Simulation summary

crystal  symmetry  system  functional  result
anatase titania  No. 141  Y replacing Ti complexed with N replacing O, Q = +1, S = 1/2, point group ~Cs  DD-PBE0 on HSE06 geometries  N↑ − N↓ summed over all N atoms 0.66 electrons; N↑ − N↓ summed over all O atoms 0.36 electrons; N↑ − N↓ summed over all Ti atoms -0.03 electrons; N↑ − N↓ summed over all Y atoms 0.01 electrons
m-zirconium oxide  -  Sc replacing Zr complexed with N replacing O, net charge +1, electron spin 1/2, host O site with 3 bonds to Zr averaging 2.09 Å, symmetry close to C1  HSE  N↑ − N↓ summed over all N atoms 0.79 electrons; N↑ − N↓ summed over all O atoms 0.20 electrons; N↑ − N↓ summed over all Sc atoms 0.00 electrons; N↑ − N↓ summed over all Zr atoms 0.01 electrons
beta-silicon nitride  -  Tc replacing Si, Q = +2, S = 1/2, point group ~Cs  DD-PBE0 on HSE06 geometries  N↑ − N↓ summed over all N atoms 0.26 electrons; N↑ − N↓ summed over all Si atoms 0.06 electrons; N↑ − N↓ summed over all Tc atoms 0.69 electrons
rutile stannic oxide  No. 136  N replacing O complexed with N replacing O, Q = -1, S = 1/2, point group ~Cs  r²SCAN on HSE06 geometries  N↑ − N↓ summed over all N atoms 0.96 electrons; N↑ − N↓ summed over all O atoms 0.06 electrons; N↑ − N↓ summed over all Sn atoms -0.02 electrons